First-principles data

(110) monoclinic CClO₂Pb surface in C2/m, 8.3 Å film
functional: BLYP
conduction band minimum below the vacuum level: 3.28 eV

(100) orthorhombic francium copper oxide FrCuO₂ surface in Cmcm, 5.5 Å film
functional: HSE06
conduction band minimum below the vacuum level: 1.14 eV

orthorhombic indium chromium sulfide InCrS₃ in Cmc2₁, two-dimensional structure, 2 layers
functional: HSE12s
conduction band minimum below the vacuum level: 4.74 eV

ZrPt2S6 in C2/m, sheet, 2 layers
functional: r²SCAN+D3(BJ)
remark: doubtful: the cells may differ in a second way, such as a distortion that only some of them made, so their differences needn't come from the stated change
conduction band minimum below the vacuum level: 4.99 eV

(010) monoclinic O₃SSr surface in P2₁/m, 7.9 Å film
functional: r²SCAN
conduction band minimum below the vacuum level: 1.37 eV

(101̄0) rhombohedral lanthanum yttrium phosphide LaYP₂ surface in R3̄m, 10.6 Å film
functional: HSE06
conduction band minimum below the vacuum level: 3.17 eV

Si7C in I-42m, (100) surface, 7.8 Å film
functional: HISS
conduction band minimum below the vacuum level: 4.74 eV

(112̄0) trigonal MgPb₂S₂Se surface in P3m1, 8.1 Å film
functional: EV93
conduction band minimum below the vacuum level: 2.49 eV

KNaLaNbO5 in P4/nmm, (100) surface, 5.8 Å film
functional: MS0
conduction band minimum below the vacuum level: 1.83 eV

(100) orthorhombic Cd₄HgSeTe₄ surface in Imm2, 9.1 Å film
functional: HSE06
conduction band minimum below the vacuum level: 3.84 eV

(010) monoclinic cesium tin mercury telluride Cs₂SnHg₂Te₄ surface in C2/m, 7.0 Å film
functional: sX-LDA
conduction band minimum below the vacuum level: 2.70 eV

(100) orthorhombic strontium tin telluride SrSn₂Te₃ surface in Immm, 9.1 Å film
functional: r²SCAN+SOC
conduction band minimum below the vacuum level: 3.16 eV